First-principles data

We ran r2SCAN+rVV10 on tetragonal Bi2Cu2ScO4Te2 (#139) and found that its G is 39.3 GPa, its Young's modulus (Y) is 101 GPa, its Poisson ratio (ν) is 0.28, its mass density is 7.93 g/cm3, its bulk modulus (K) is 72.0 GPa and its universal anisotropy factor AU is 0.84.

When triclinic Li2VF5·H2O (#2) is calculated with r2SCAN+U, the volume is 10.0 Å³/atom.

When monoclinic SrMgSn2Cl8 (#10) is calculated with r2SCAN+rVV10, the calculated Eg^dir is 3.23 eV and the calculated electronic band gap Eg with SOC included is 3.16 eV.

When AgWO4 (P2/c) is calculated with r2SCAN meta-GGA (remark: elastically unstable), the elastic constant C46 is 18.1 GPa.

When Mg2Ti2Ir3 (R-3m) is calculated with r2SCAN meta-GGA, the volume is 16.7 Å³/atom.

We ran r2SCAN meta-GGA on η-TiNi3 (P63/mmc) and found that its absorption cross section per particle volume (C_abs/V) for a small sphere immersed in water, 400 to 700 nm is 7.0 μm²/μm³ and its absorption cross section per particle volume (C_abs/V) for a small sphere immersed in water, 700 to 1350 nm is 2.0 μm²/μm³.

We ran r2SCAN meta-GGA on orthorhombic MgPtSi (#62) and found that its λ_dip (reflectance) is 390 nm and its reflectance R(λ_dip) is 33 %.

We ran r2SCAN+rVV10 on Rb3Ca2PaTe6 (C2/m) and found that its formation enthalpy is -1.49 eV per atom.

We ran r2SCAN meta-GGA on tetragonal NiCuZn5 (#123) and found that its ⟨V_Bader⟩(Ni) is 13.5 Å³, its ⟨V_Bader⟩(Cu) is 14.5 Å³ and its ⟨V_Bader⟩(Zn) is 13.7 Å³.

We ran r2SCAN+rVV10 on triclinic C11H8Cl2N2OS (#2) and found that its G is 5.8 GPa, its Young's modulus (Y) is 15.0 GPa, its Poisson ratio (ν) is 0.29, its mass density is 1.67 g/cm3, its bulk modulus (K) is 10.3 GPa and its universal anisotropy factor AU is 3.8.

We ran r2SCAN meta-GGA on Bi3GaO6 (Cmc21) and found that its hole effective mass along the c axis is 2.3 m_0, its b-axis hole effective mass is 2.7 m_0 and its hole effective mass along the a axis is 4.3 m_0.

We ran r2SCAN meta-GGA on monoclinic NdCo2B2 (#14) and found that its imaginary part of the interband dielectric function at 0.5 eV is 59, its imaginary part of the interband dielectric function at 0.75 eV is 38, its imaginary part of the interband dielectric function at 1 eV is 33, its imaginary part of the interband dielectric function at 1.25 eV is 27, its imaginary part of the interband dielectric function at 1.5 eV is 29 and its imaginary part of the interband dielectric function at 2 eV is 21.

When monoclinic C12H12CoN4O4 (#15) is calculated with r2SCAN+rVV10 (remark: elastically unstable), the elastic constant C46 is -7.0 GPa.

We ran r2SCAN shifted to the HSE06 gap on orthorhombic TlGd2CuS4 (#63) and found that its long-wavelength limit of the optical refractive index n∞ is 2.58, its high-frequency relative permittivity is 6.66, its RI at 589 nm is 2.80, its long-wavelength birefringence is 0.073, its refractive-index anisotropy at 589 nm is 0.090 and its energy at which direct absorption first reaches 1 per micrometre is 2.75 eV.

When orthorhombic LaMg2GaN (#63) is calculated with r2SCAN meta-GGA, the real part of the dielectric function at 633 nm is 1.8 and the ε2 at 633 nm is 14.

When tetragonal Mn6Ga2N (#123) is calculated with r2SCAN meta-GGA, the electric field gradient Vzz at Ga is 0.98 ×10²¹ V/m², the EFG asymmetry parameter η at the Ga site is 0.00, the abs(CQ) for Ga is 4.03 MHz, the maximum gallium nuclear quadrupole resonance (NQR) frequency is 2.02 MHz, the electric field gradient Vzz at N is -0.35 ×10²¹ V/m² and the EFG asymmetry parameter η at the N site is 0.00.

When monoclinic AgPdSe4 (#13) is calculated with r2SCAN meta-GGA, the average imaginary part of the interband relative permittivity (800–2500 nm) is 9.3.

We ran r2SCAN meta-GGA on monoclinic NiCo2IrSe8 (#10) and found that its Ni-projected spin moment magnitude from a calculation with spin-orbit coupling is 1.12 μ_B, its Co-projected spin moment magnitude from a calculation with spin-orbit coupling is 1.42 μ_B and its net spin moment μS from a spin-orbit calculation is 1.21 μB per formula unit.

When tetragonal Rb2PaI5Cl (#107) is calculated with r2SCAN+rVV10, the Pa-projected spin moment magnitude from a calculation with spin-orbit coupling is 0.87 μ_B.

When trigonal KSr2Nb3O9 (#164) is calculated with r2SCAN meta-GGA, the absorption cross section per particle volume (C_abs/V) for a small sphere immersed in water, 400 to 700 nm is 2.4 μm²/μm³ and the absorption cross section per particle volume (C_abs/V) for a small sphere immersed in water, 700 to 1350 nm is 51 μm²/μm³.

When Tc3Pt (P63/mmc) is calculated with r2SCAN meta-GGA, the electric field gradient Vzz at Tc is -3.59 ×10²¹ V/m², the EFG asymmetry parameter η at the Tc site is 0.54, the abs(CQ) for Tc is 11.2 MHz and the maximum technetium nuclear quadrupole resonance (NQR) frequency is 1.82 MHz.

When orthorhombic BaMg7Al5 (#44) is calculated with r2SCAN meta-GGA, the Fermi-level density of states is 0.38 per eV per atom.

We ran r2SCAN+rVV10 on tetragonal Sr5BiAs2 (#140) and found that its elastic constant C11 is 72.0 GPa, its elastic constant C12 is 20.0 GPa, its elastic constant C13 is 17.7 GPa, its elastic constant C33 is 57.6 GPa, its elastic constant C44 is 24.7 GPa and its elastic constant C66 is 32.7 GPa.

When tetragonal YNiCuSn2 (#119) is calculated with r2SCAN meta-GGA, the average imaginary part of the interband relative permittivity (800–2500 nm) is 18.